When SnO2 in C2221 is calculated with HSE06@PBE, the calculated minimum direct band gap is 3.723 eV. In the lab, SnO2 (P42/mnm) shows a band gap of 3.6 eV (n-type).
We ran LDA+SOC on KSnP in P63mc and found that its hole conductivity effective mass (directional harmonic mean) is 0.373 m_0.
When InNaS in P4/mmm is calculated with GGA-PBE, the enthalpy of formation is -0.5 eV atom⁻¹.
We ran r²SCAN on B2AsSb in R3m (on the lattice of B2PSb) and found that its calculated electronic band gap is 0.7 eV.
We ran GGA-PBE on La3AlC in Pm-3m (-3% biaxial strain in the (001) plane) and found that its volume is 27 Å³/atom.
We ran PET-OMAD-S (machine-learned potential) on Lu3CuS3Te2 in P-62m and found that its softest optical mode frequency at q = 0 (negative if unstable) is 21.31 cm⁻¹.
We ran PBE+U on Na4NiV2O6 in C2/m and found that its a is 8.136 Å, its cell parameter along the b axis is 5.865 Å, its cell length c is 8.086 Å and its β angle of the conventional unit cell is 90.40 degrees.
We ran DFT-LDA on GeTeO4 in Cmmm and found that its calculated electronic band gap is 0.5 eV.
When MgZnO2 in P4/mmm (ε_[110] = -1.5%, uniaxial) is calculated with GGA-PBEsol (remark: without LO-TO splitting), the highest optical phonon frequency at Γ is 491 cm⁻¹.
When Pb2SnTiS6 in Amm2 is calculated with AM05, the volume is 28 Å³/atom.
We ran r²SCAN on MgZn3O4 in Cm and found that its a is 11.80 Å, its cell parameter along the b axis is 3.255 Å, its cell length c is 5.615 Å, its ρ is 4.982 g/cc, its average nearest-neighbour interatomic distance is 1.968 Å and its β angle of the conventional unit cell is 118.4 degrees.
We ran rSCAN on Ga2Ir in P4/mmm (remark: doubtful) and found that its average v_F is 7.771 10⁵ m/s.
We ran GGA-PBE on Pt3Cd3Ga2 in Pmm2 (ε_[001] = +1.6%, uniaxial) and found that its density of states N(E) averaged over approximately E_F ± 0.2 eV is 0.330 states/eV per atom, its E(ε) − E(0) is 0.697 meV per atom and its σ_uniaxial (tensile > 0) is 0.832 GPa.
When NiAs-type MnSb in P63/mmc is calculated with GGA-PBE, the density of states N(E) averaged over approximately E_F ± 0.2 eV is 0.590 states/eV per atom, the spin polarization ratio near the Fermi energy is -4.89 % and the highest spin magnetic moment among all atomic sites is 3.257 Bohr magnetons. In the lab, MnSb (P63/mmc) shows an ordered moment of 3.3 μB (powder, for Mn, 293 K, form factor extrapolated to H = 0, neutron diffraction).
We ran GFN1-xTB (tight binding) on AlB3N4 in Imm2 (at p = 0.5 GPa) (remark: doubtful: it relaxed to a cell whose proportions differ from the given one's by over 8%) and found that its CBM effective mass is 1.37 m_0.
We ran GGA-PBEsol on In3GaAl4O12 in R3 (at p = 5 GPa) and found that its relative change in volume ΔV/V_0 is -2.466 %.
When CrFe3Si4 in R3 is calculated with PET-OMat-S (machine-learned potential), the volume is 11 Å³/atom.
When K2PdC2 in P-3m1 (ε_[0001] = +1.2%, uniaxial) is calculated with PET-MAD-S 1.6 (machine-learned potential), the softest optical mode frequency at q = 0 (negative if unstable) is 63.97 cm⁻¹.
We ran GGA-PBEsol on Hg2STe in P3m1 (ε_[0001] = +2%, uniaxial) and found that its softest optical mode frequency at q = 0 (negative if unstable) is 18.73 cm⁻¹.
We ran DFT-LDA on Sn4S2TeSe in Pm (remark: doubtful: it includes the strain energy of another functional's geometry) and found that its enthalpy of formation is -0.4 eV atom⁻¹.
We ran DFT-LDA on WMoS4 in P-6m2 ((0001)-plane biaxial strain: +1.5%) (remark: doubtful: it includes the strain energy of another functional's geometry) and found that its E(ε) − E(0) is 14.87 meV per atom.
When RbPbBr2I in P4/mmm is calculated with PET-OMAD-S (machine-learned potential), the volume is 43 Å³/atom.
We ran GGA-PBE on 2H-SiGe (ε_[11-20] = -3%, uniaxial) and found that its mean ε_trans is 0.507 %.
When SiO2 in Pccn is calculated with GGA-PBEsol (remark: doubtful), the hole conductivity effective mass (directional harmonic mean) is 2.295 m_0.